Simulation summary

Within DFT (r2SCAN), an O atom (bonded to 1 In and 2 Ga; 2.50 Å from the defect) at an O vacancy holding two H (charge 0; as two H on metals; the missing O was bonded to 1 In, 1 Ga and 1 Zn; nearest metals Zn at 2.1 Å, In at 2.1 Å, Zn at 2.7 Å, Ga at 3.0 Å and Ga at 3.1 Å) in amorphous InGaZnO4 (cooled at 3 K/ps) (remark: not checked against measurements; a learned potential made the glass; with the core hole its sign may differ) is found to have an initial-state O 1s binding-energy shift (relative to its element's mean in the defect-free film) of 0.13 eV and an initial-state O 1s binding-energy shift (relative to the same atom without the defect) of -0.13 eV.